Computed values

| Formula | Space group | Case | Method | Remark | Result |
|---|---|---|---|---|---|
| Mg4Zn4TeSe7 | No. 6 | - | HSE | - | formation energy -1.10 eV per atom |
| BaPt2Al2 | No. 129 | (100) slab, 8.9 Å thick | r2SCAN+SOC | - | work function 3.31 eV |
| NbRh | Pmma | Cu substituting for Rh (site 1 of 2), 1 in 12 | r²SCAN | - | substitution energy 1.13 eV |
| Na2LiLu3Rh3Sb3 | No. 44 | - | r²SCAN | - | mean distance from Na to its 8 nearest neighbours 2.901 Å |
| Zr3NiO | No. 63 | substitutional Si impurity at the Ni site (Si(Ni)), 1 of 6 replaced | HSE | - | density of states within about 0.4 eV of the Fermi level 0.491 states/eV per atom |
| CsPSSe2 | No. 71 | substitutional I impurity at the Se site (I(Se)), 1 of 16 replaced | r²SCAN | - | lattice constant a 7.478 Å; lattice constant b 9.389 Å; lattice constant c 9.797 Å; mean distance from the doped site to its nearest neighbour 2.984 Å; change in volume per atom 0.957 % |
| trigonal LiNbO3 | - | substitutional Bi impurity at the Li site (Bi(Li)), 1 of 8 replaced | mBEEF | doubtful: it includes the strain energy of another functional's geometry | substitution energy 6.80 eV |
| TeAsI | C2/m | P substituting for As, 1 in 12 | DFT-LDA | doubtful: it includes the strain energy of another functional's geometry | substitution energy 0.44 eV |
| PdCuGa | - | slab cut parallel to the (100) plane, thickness of about 8 Å, with substitution of the outermost Cu by Li | r²SCAN | - | work function 3.60 eV |
| Sn2Ge2Si3C | No. 6 | - | SG4 | - | calculated band gap 0.00 eV |
| Ti7PtC5 | No. 8 | pair in the far arrangement | HSE03 | doubtful: it includes the strain energy of another functional's geometry | interaction energy of the pair (negative for attraction) 1.042 eV |
| ScFeGa3 | No. 221 | substitutional Zn impurity at the Ga site (Zn(Ga)) (10-fold site), 1 of 18 replaced | r2SCAN+rVV10 | - | density of states within about 0.4 eV of the Fermi level 0.482 states/eV per atom; spin polarisation near the Fermi level -27.11 %; net spin moment of the cell 10.23 μB; largest spin moment on one atom 2.054 μB |
| ordered InP0.5Sb0.5 | No. 11 | (010) slab, 11.0 Å thick | BEEF-vdW | - | work function 4.37 eV |
| Ti5Mo2C7 | R-3m | - | r2SCAN+SOC | - | density of states within about 0.4 eV of the Fermi level 0.265 states/eV per atom |
| Ba2CN2BrCl | No. 1 | - | GW (G0W0@r2SCAN) | - | calculated band gap 5.68 eV |
| Al2NP | Pmn21 | neutral P-on-Al antisite (4-fold site), 32-atom cell, from the pure elements | GGA-PBEsol | - | formation energy 1.77 eV |